Task: estimate the r2SCAN+rVV10 result for C6H5N3O2 (P212121).
Answer: per-atom electron population of the occupied C(2p) states 2.7, normalized first moment of the occupied C 2p projected density of states about the VBM -5.74 eV, per-atom electron population of the occupied H(1s) states 0.7, normalized first moment of the occupied H 1s projected density of states about the VBM -7.36 eV, per-atom electron population of the occupied O(2p) states 4.5 and normalized first moment of the occupied O 2p projected density of states about the VBM -3.69 eV